Calculated properties

When gas-phase DEA of Pt(OH)(hfac) releasing the hfac⁻ anion and neutral Pt(OH) (hfac: hexafluoroacetylacetonato) is calculated with ωB97M-V//ωB97X-D3(BJ) (remark: not checked against measurements), the thermochemical threshold energy at 0 K is -0.47 eV.
We ran r²SCAN on Ag at the Σ3(111)[11̄0] coherent twin boundary in fcc Rh (occupying Rh lattice sites, 1.33 solutes per nm²) and found that its shortest Ag-Rh distance is 2.73 Å, its Bader charge of the Ag solute is 0.05 e and its expansion normal to the boundary, relative to the clean one is 0.02 Å.
When SiGe (F-43m) with Zn on 1.56% of the Si sites (3.7×10²⁰ cm⁻³) (ordered alloy, periodic array of neutral dopants, at the undoped r2SCAN lattice, no spin-orbit coupling) is calculated with TASK on r2SCAN geometries (remark: not checked against measurements), the shift of the valence band edge on doping (aligned at the host's cores) is 0.202 eV, the spectral weight kept by the valence band edge is 78 %, the share of the valence band edge on Zn is 5.5 %, the shift of the conduction band edge on doping (aligned at the host's cores) is 0.045 eV, the spectral weight kept by the conduction band edge is 98 % and the share of the conduction band edge on Zn is 0.3 %.
When a bilayer of GaSe-type GaInS2 (S-In-Ga-S from the bottom) on GaSe in AbbA AccA stacking (sites lettered from the bottom, anions in capitals, strained to a common lattice) is calculated with r2SCAN+rVV10 (remark: not checked against measurements), the energy relative to AbbA BaaB stacking is 68.25 meV per unit cell, the interlayer spacing between the facing atomic planes is 3.837 Å and the electrostatic potential step (vacuum above minus below) is 340.6 mV.